{"formula": "Zr2GeSi3N8", "sg": "R-3m", "xc": "DFT-PBEsol", "mixing energy relative to Ge3Si3N8 and Zr3Si3N8 in the R-3m structure [meV per atom]": 45.01}